Formula & Space group & System & Method & Remark & Result \\
\hline
CoPt2Ni9 & P4/mmm & - & WC & - & density of states N(E) averaged over approximately EF ± 0.4 eV 1.488 states/eV per atom; spin polarization near EF -58.53 %; largest local spin magnetic moment μ_spin 1.870 μB \\
Pd8Ge3Si & P-6m2 & - & DFT (LDA) & - & density of states N(E) averaged over approximately EF ± 0.4 eV 0.471 states/eV per atom \\
TiMn2 Laves phase & - & biaxially strained by -1.5% in the (0001) plane & DFT-PBEsol & - & density of states N(E) averaged over approximately EF ± 0.4 eV 1.258 states/eV per atom; elastic strain energy 7.052 meV atom⁻¹; average of the two in-plane principal stresses (tension taken as positive) -6.080 GPa \\
TaCr5N6 & P-6m2 & -1.5% biaxial strain in the (0001) plane & DFT-PBE & - & density of states N(E) averaged over approximately EF ± 0.4 eV 0.636 states/eV per atom; elastic strain energy 9.172 meV atom⁻¹; average of the two in-plane principal stresses (tension taken as positive) -11.48 GPa \\
VTi2NbSi8 (vanadium titanium niobium silicide) & Amm2, orthorhombic & keeping the HfTi2NbSi8 lattice & DFT-PBE & - & density of states N(E) averaged over approximately EF ± 0.4 eV 0.481 states/eV per atom \\
Ta6NbC7 & R-3m & at 12 GPa & WC & - & density of states N(E) averaged over approximately EF ± 0.4 eV 0.309 states/eV per atom \\
Tl4AgInH8 (thallium silver indium hydride) & Cmmm, orthorhombic & - & DFT (LDA) & - & density of states N(E) averaged over approximately EF ± 0.4 eV 0.185 states/eV per atom \\
AuAgGa4 intermetallic & Pmn21, orthorhombic & - & DFT (r2SCAN) & - & density of states N(E) averaged over approximately EF ± 0.4 eV 0.305 states/eV per atom \\
HfZr3Cu2 & P2/m & +1.5% shear strain between [001] and [010] & DFT-PBEsol & - & density of states N(E) averaged over approximately EF ± 0.4 eV 0.692 states/eV per atom \\
α-Sr2CrO4 & I4/mmm & - & DFT-PBEsol & not the ground state; doubtful & density of states N(E) averaged over approximately EF ± 0.4 eV 0.484 states/eV per atom \\
NbW2MoSe8 (niobium tungsten molybdenum selenide) & Imm2, orthorhombic & biaxially strained by +2.25% in the (010) plane, cell otherwise fixed & optB88-vdW & doubtful & density of states N(E) averaged over approximately EF ± 0.4 eV 0.276 states/eV per atom \\
YPd3N2I2 & Cc & -1.5% biaxial strain in the (001) plane & vdW-DF-C09 & - & density of states N(E) averaged over approximately EF ± 0.4 eV 0.420 states/eV per atom \\
Mn3FeNi12 intermetallic & P4/mmm, tetragonal & biaxially strained by +4.5% in the (001) plane & DFT (LDA) & - & density of states N(E) averaged over approximately EF ± 0.4 eV 1.085 states/eV per atom; spin polarization near EF 6.00 %; largest local spin magnetic moment μ_spin 2.905 μB; elastic strain energy 29.92 meV atom⁻¹; average of the two in-plane principal stresses (tension taken as positive) 9.284 GPa \\
Hf8C5 (hafnium carbide) & R-3m, rhombohedral & biaxially strained by -2% in the (0001) plane & rev-vdW-DF2 & - & density of states N(E) averaged over approximately EF ± 0.4 eV 0.395 states/eV per atom \\
Ti3TaSi8 (titanium tantalum silicide) & Cm, monoclinic & +3.6% [010] uniaxial strain & DFT-PBEsol & - & density of states N(E) averaged over approximately EF ± 0.4 eV 0.342 states/eV per atom; elastic strain energy 14.41 meV atom⁻¹; uniaxial normal stress (compression negative) 8.831 GPa \\
WMo2ReS8 & P3m1 & -1% biaxial strain in the (0001) plane & optB88-vdW & - & density of states N(E) averaged over approximately EF ± 0.4 eV 0.245 states/eV per atom; largest local spin magnetic moment μ_spin 0.002 μB \\
WN (tungsten nitride) & P63mc, hexagonal & - & revPBE & - & density of states N(E) averaged over approximately EF ± 0.4 eV 0.388 states/eV per atom \\
GaTa intermetallic & Cmmm, orthorhombic & - & DFT (r2SCAN) & - & density of states N(E) averaged over approximately EF ± 0.4 eV 0.396 states/eV per atom \\
TaNbMoSi6 (tantalum niobium molybdenum silicide) & P2221, orthorhombic & ordered, space group P2221, 100% unlike pairs & LAK & - & density of states N(E) averaged over approximately EF ± 0.4 eV 0.288 states/eV per atom \\
Hf5ZrN6 (hafnium zirconium nitride) & C2/m, monoclinic & biaxially strained by -1% in the (001) plane & DFT-PBE & - & density of states N(E) averaged over approximately EF ± 0.4 eV 0.291 states/eV per atom \\
MnCoPt intermetallic & I4mm, tetragonal & - & DFT-PBE & - & density of states N(E) averaged over approximately EF ± 0.4 eV 1.064 states/eV per atom; largest local spin magnetic moment μ_spin 3.238 μB \\
lautite (CuAsS) & Pnma & +2% biaxial strain in the (001) plane, other dimensions held & revTPSS & - & density of states N(E) averaged over approximately EF ± 0.4 eV 0.103 states/eV per atom \\
AlPN2 & P3m1, trigonal & - & optB88-vdW & - & density of states N(E) averaged over approximately EF ± 0.4 eV 0.166 states/eV per atom \\
TaVO4 (tantalum vanadium oxide) & P21/c, monoclinic & - & RPBE & - & density of states N(E) averaged over approximately EF ± 0.4 eV 0.362 states/eV per atom; spin polarization near EF 99.37 %; largest local spin magnetic moment μ_spin 1.853 μB \\
CaZrC4 & P2/m & P-1 order with 67% unlike pairs & DFT (LDA) & - & density of states N(E) averaged over approximately EF ± 0.4 eV 0.258 states/eV per atom \\
TaNbMo2Ni12 & Pmm2 & -0.75% biaxial strain in the (001) plane & DFT-PBEsol & - & density of states N(E) averaged over approximately EF ± 0.4 eV 0.674 states/eV per atom \\
Cu15Al4 intermetallic & P4/mmm, tetragonal & biaxially strained by +3% in the (001) plane & DFT (LDA) & - & density of states N(E) averaged over approximately EF ± 0.4 eV 0.303 states/eV per atom; average of the two in-plane principal stresses (tension taken as positive) 2.802 GPa \\
TiSSe & P3m1, trigonal & keeping the MoSSe lattice & PBE+D3(BJ) & - & density of states N(E) averaged over approximately EF ± 0.4 eV 0.511 states/eV per atom \\
SrHfFe2Ga10 & Pmmm & - & DFT (LDA) & - & density of states N(E) averaged over approximately EF ± 0.4 eV 0.420 states/eV per atom \\
Fe4SnGe7 (iron tin germanide) & Amm2, orthorhombic & biaxially strained by -1% in the (100) plane & DFT-PBEsol & - & density of states N(E) averaged over approximately EF ± 0.4 eV 0.577 states/eV per atom; spin polarization near EF -32.01 %; largest local spin magnetic moment μ_spin 1.158 μB; elastic strain energy 2.858 meV atom⁻¹; average of the two in-plane principal stresses (tension taken as positive) -2.889 GPa \\
Ag2GeO3 & Cmc21, orthorhombic & keeping the Na2GeO3 lattice & DFT-PBEsol & doubtful & density of states N(E) averaged over approximately EF ± 0.4 eV 0.062 states/eV per atom \\
RuCo2NiSi8 (ruthenium cobalt nickel silicide) & Cm, monoclinic & - & DFT-PBEsol & - & density of states N(E) averaged over approximately EF ± 0.4 eV 0.347 states/eV per atom \\